At the r²SCAN level, the carbon–hydrogen complex (Cᵢ–Hᵢ) in Si (charge 0, C1 symmetry, local vibrational mode: the 2nd highest of 7, a bend or wag of H across its bond to C) shows a harmonic frequency of 1082 1/cm, a vibrational wavenumber in the harmonic approximation using a cell with 64 sites and a single k point of 1096 1/cm and a harmonic frequency with ¹³C substituted for ¹²C at the defect C atom of 1079 1/cm.